{"compound": "α-cristobalite SiO2(101) with 4.9 single silanols per nm²", "system": "band of the antisymmetric deformation of CH3 bonded to Si (6 modes per cell) at the reacting site before the step O-SiMe3* + InMe3 → O-InMe2* + SiMe4 (earlier: SiMe3(NMe2) binds at O-H and loses NMe2 as HNMe2), 1.6 nm² cell", "method": "rev-vdW-DF2", "remark": "such values missed their lab check in r2SCAN+rVV10", "harmonic wavenumber (intensity-weighted mean) [cm-1]": 1414}
{"compound": "rock salt MgO", "system": "B incorporated on the Mg sublattice (B_Mg), charge +1, C3v symmetry, local vibrational mode: the highest of 3, 2-fold degenerate", "method": "PBEsol at r2SCAN's lattice", "remark": "its lab check passed, but had no case like this", "harmonic wavenumber [cm-1]": 1130}
{"compound": "hydrogen-terminated silicon (100)-(2×1) with one hydrogen atom at each end of every dimer", "system": "band of the bend of SiH bonded to three Si (12 modes per cell) at the reacting site before the step Si-H* + Ru(EtCp)(dmpd) → Si-Ru(EtCp)* + Hdmpd (dmpd = 2,4-dimethylpentadienyl), simulation cell of 1.2 nm²", "method": "r2SCAN+rVV10", "harmonic wavenumber (intensity-weighted mean) [cm-1]": 622, "harmonic wavenumber with D in place of H [cm-1]": 457}
{"compound": "bromellite (BeO)", "system": "H-vacancy pair (H_i–V_Be), charge -1, Cs symmetry, local vibrational mode: the 3rd highest of 3, a bend or wag of H across its bond to O", "method": "DFT-r2SCAN", "remark": "its lab check passed, but had no case like this; may lie within the host's longitudinal optical band", "harmonic wavenumber [cm-1]": 1103}
{"compound": "amorphous InGaZnO4 surface model (OH coverage = 6.9 nm⁻²)", "system": "band of the antisymmetric C-H stretch of CH3 bonded to C (mixed with the antisymmetric C-H stretch of CH2 bonded to C and Zn; 3 modes per cell) at the reacting site after the step O-H* + ZnEt2 → O-ZnEt* + C2H6, simulation cell of 1.2 nm²", "method": "DFT-PBEsol", "remark": "such values missed their lab check in r2SCAN+rVV10; one small patch, and a learned potential made the glass; the product may have lower forms", "harmonic wavenumber (intensity-weighted mean) [cm-1]": 2999}
{"compound": "amorphous HfO2 surface model (OH coverage = 6.7 nm⁻²)", "system": "band of the O-H stretch of weakly hydrogen-bonded OH bonded to two Hf (the higher in wavenumber of 2 such; 2 modes per cell) at the reacting site after the step O-H* + HfCl4 → O-HfCl3* + HCl, simulation cell of 1.2 nm²", "method": "rev-vdW-DF2", "remark": "such values missed their lab check in r2SCAN+rVV10; one small patch, and a learned potential made the glass; the product may have lower forms", "harmonic wavenumber (intensity-weighted mean) [cm-1]": 3612}
{"compound": "4H-SiC", "system": "O-Mg pair (O_i–Mg_Si), 4H polytype, charge -1, Cs symmetry, local vibrational mode: the 2nd highest of 2, mostly of atoms other than the defect's O", "method": "RPBE at r2SCAN's lattice", "harmonic wavenumber [cm-1]": 1001}
{"compound": "diamond-cubic Ge", "space_group": "Fd-3m", "system": "N-B pair (N_Ge–B_Ge), at the measured lattice, charge 0, C3v symmetry, local vibrational mode: the 3rd highest of 3", "method": "RPBE", "harmonic wavenumber (64-site cell, one k-point) [cm-1]": 320}
{"compound": "hydroxylated α-Al2O3(0001), with 15.3 bridging OH per nm²", "system": "band of the antisymmetric Si-C stretch of CH3 bonded to Si (mixed with the Al-O stretch of OH bonded to two Al; rock of CH3 bonded to Si; 2 modes per cell) at the reacting site before the step O-SiMe3* + AlMe3 → O-AlMe2* + SiMe4 (earlier: SiMe3(NMe2) binds at O-H and loses NMe2 as HNMe2), 1.4 nm² cell", "method": "r2SCAN+rVV10", "remark": "such values missed their lab check in r2SCAN+rVV10", "harmonic wavenumber (intensity-weighted mean) [cm-1]": 665}
{"compound": "clean Mo(110)", "system": "band of the C-H stretch of CH2 bonded to two Mo and N (the higher in wavenumber of 2 such; one mode per cell) at the reacting site after the step NMe2* → MeN=CH2* + H* (earlier: NMe2 is adsorbed alone), simulation cell of 1.1 nm²", "method": "DFT-PBEsol", "remark": "such values missed their lab check in r2SCAN+rVV10; the product may have lower forms", "harmonic wavenumber [cm-1]": 2916}
{"compound": "Ru(0001), with a quarter layer of O in hcp hollows (2×2)", "system": "band of the symmetric C-H stretch of CH3 bonded to N (6 modes per cell) at the reacting site after the step Ti(NMe2)4 → Ti(NMe2)3* + NMe2*, 1.0 nm² cell", "method": "rev-vdW-DF2", "remark": "such values missed their lab check in r2SCAN+rVV10; the product may have lower forms", "harmonic wavenumber (intensity-weighted mean) [cm-1]": 2849}
{"compound": "p(2×2)-O on Ir(111) at a quarter monolayer in fcc hollows", "system": "band of the bend of OH bonded to two Ir (mixed with the bend of CH bonded to two C and Ru; the lower in wavenumber of 2 such; one mode per cell) at the reacting site after the step RuCp2 → C10H9Ru* + H* (RuCp2 dissociates at a C-H bond of a ring), simulation cell of 1.0 nm²", "method": "DFT-PBEsol", "remark": "such values missed their lab check in r2SCAN+rVV10; the product may have lower forms", "harmonic wavenumber [cm-1]": 766}
{"compound": "cubic diamond (C)", "system": "C-C pair (C_i–C_i), charge 0, C1 symmetry, further mode above the host's phonon bands: the 7th highest of 8 calculated, largest on a C with 4 C as neighbours", "method": "DFT-r2SCAN", "remark": "the defect has a further local mode, which wasn't calculated", "harmonic wavenumber [cm-1]": 1390}
{"compound": "β-Si3N4(0001) (OH: 6.0 nm⁻², NH: 6.0 nm⁻²)", "system": "band of the O-H stretch of hydrogen-bonded OH bonded to Si (4 modes per cell) at the reacting site before the step O-H* + Hf(NMe2)4 → O-Hf(NMe2)3* + HNMe2, simulation cell of 1.5 nm²", "method": "DFT-PBEsol", "remark": "such values missed their lab check in r2SCAN+rVV10", "harmonic wavenumber (intensity-weighted mean) [cm-1]": 3271}
{"compound": "clean Si0.5Ge0.5(001)-2×1", "system": "band of the symmetric Si-H stretch of SiH2 bonded to two Si (one mode per cell) at the reacting site after the step Si2H6(g) → Si2H5* + H* (at the two atoms of one dimer (bare Si and bare Si)), 2.5 nm² cell", "method": "r2SCAN+rVV10", "remark": "the product may have lower forms", "harmonic wavenumber [cm-1]": 2179, "anharmonic wavenumber (Morse estimate) [cm-1]": 2100, "harmonic wavenumber with D in place of H [cm-1]": 1559}
{"compound": "wurtzite GaN", "system": "F-Be pair (F_i–Be_Ga), charge 0, C1 symmetry, local vibrational mode: the 2nd highest of 5", "method": "PBEsol at r2SCAN's lattice", "remark": "may lie within the host's longitudinal optical band", "harmonic wavenumber [cm-1]": 752}
{"compound": "(10-10) face of AlN whose topmost Al atoms each carry one OH and whose topmost N atoms each carry one H", "system": "band of the symmetric Si-C stretch of CH3 bonded to Si (one mode per cell) at the reacting site after the step O-H* + SiMe3(NMe2) → O-SiMe3* + HNMe2, simulation cell of 0.9 nm²", "method": "rev-vdW-DF2", "remark": "the product may have lower forms", "harmonic wavenumber [cm-1]": 629}
{"compound": "h-BN", "space_group": "P6_3/mmc", "system": "H-O pair (H_i–O_N), at the measured lattice, charge 0, Cs symmetry, local vibrational mode: the only one, mainly a stretch of B-H", "method": "DFT-r2SCAN", "harmonic wavenumber [cm-1]": 2649, "harmonic wavenumber (D in place of the defect's H) [cm-1]": 1942, "harmonic wavenumber (¹⁰B in place of ¹¹B at a B 1.19 Å from the defect's H) [cm-1]": 2658}
{"compound": "zinc-blende InP", "space_group": "F-43m", "system": "C on P's site next to Sn on In's site, charge 0, C3v symmetry, local vibrational mode: the 2nd highest of 2, 2-fold degenerate", "method": "PBEsol at r2SCAN's lattice", "harmonic wavenumber (64-site cell, one k-point) [cm-1]": 491}
{"compound": "bare InAs(110)", "system": "band of the antisymmetric N-C stretch of CH3 bonded to N (one mode per cell) at the reacting site after the step SiMe3(NMe2) → SiMe3* + NMe2*, simulation cell of 1.6 nm²", "method": "r2SCAN+rVV10", "remark": "the product may have lower forms", "harmonic wavenumber [cm-1]": 1190, "harmonic wavenumber with D in place of H [cm-1]": 1182}
{"compound": "bixbyite In2O3", "system": "O-Zr pair (O_i–Zr_In), charge -1, C1 symmetry, local vibrational mode: the 5th highest of 5, mostly of atoms other than the defect's O", "method": "DFT-r2SCAN", "remark": "its lab check passed, but had no case like this; may lie within the host's longitudinal optical band", "harmonic wavenumber [cm-1]": 635}
{"compound": "HfSiO4", "space_group": "I4_1/amd", "system": "vacancy-Si pair (V_Hf–Si_Hf), charge -4, C2 symmetry, local vibrational mode: the highest of 3 found about its light atoms, in a phonon gap", "method": "PBEsol at r2SCAN's lattice", "remark": "its lab check passed, but had no case like this", "harmonic wavenumber [cm-1]": 768}
{"compound": "TiN(111), with a full layer of NH in the places of the next N", "system": "band of the antisymmetric Ti-N stretch of NH bonded to three Ti (mixed with the antisymmetric Ti-N stretch of N bonded to Mo and three Ti; 13 modes per cell) at the reacting site after the step N-H* + MoO2Cl2 → N-MoO2Cl* + HCl, 0.9 nm² cell", "method": "rev-vdW-DF2", "remark": "such values missed their lab check in r2SCAN+rVV10; an idealized termination; the product may have lower forms; less sure, as it couples to atoms that were held", "harmonic wavenumber (intensity-weighted mean) [cm-1]": 431}
{"compound": "zinc blende GaAs", "space_group": "F-43m", "system": "Te-B pair (Te_As–B_Ga), charge +1, C3v symmetry, local vibrational mode: the highest of 2, 2-fold degenerate", "method": "RPBE at r2SCAN's lattice", "harmonic wavenumber (64-site cell, one k-point) [cm-1]": 546}
{"compound": "cubic Y2O3", "system": "H-Si pair (H_i–Si_Y), charge 0, C3 symmetry, local vibrational mode: the 2nd highest of 4, a bend or wag of H across its bond to Si, 2-fold degenerate", "method": "HSE06 at r2SCAN's lattice", "remark": "the structure may be metastable in r2SCAN", "harmonic wavenumber [cm-1]": 915}
{"compound": "2H-MoS2", "space_group": "P63/mmc", "system": "N on S's site next to O on S's site, 2H polytype, at the measured lattice, charge -1, C3v symmetry, local vibrational mode: the 2nd highest of 3, 2-fold degenerate", "method": "DFT-HSE06", "harmonic wavenumber [cm-1]": 552}